Simulation summary

Within HSE06 on r²SCAN geometries, an O atom (bonded to 3 In and 1 Zn; 3.14 Å from the defect) at an O vacancy (charge +2; the missing O was bonded to 4 In and 1 Zn; nearest metals Zn at 2.2 Å, In at 2.5 Å, In at 2.6 Å, In at 2.7 Å and In at 2.8 Å) in amorphous In-Zn oxide (In:Zn = 5:1) (remark: such values missed their lab check; a learned potential made the glass) is found to have a ¹⁷O quadrupole coupling constant (C_Q) of 2.97 MHz.

Within LAK on r²SCAN geometries, an O atom (bonded to 1 In, 1 Ga and 2 Zn; to 1 In, 1 Ga and 1 Zn without the defect; 3.53 Å from the defect) at interstitial H (charge -1; as a hydroxyl; nearest metals Zn at 2.5 Å, Ga at 2.8 Å, In at 2.9 Å, Zn at 3.0 Å and Ga at 3.1 Å) in a-InGaZnO4 (cooling rate 270 K/ps) (remark: such values missed their lab check; a learned potential made the glass; metals trap two of the electrons, and in HSE06 such forms are almost never as stable as charge +1; includes a lasting rearrangement of the glass) is found to have a ¹⁷O quadrupole coupling constant (C_Q) of 3.19 MHz.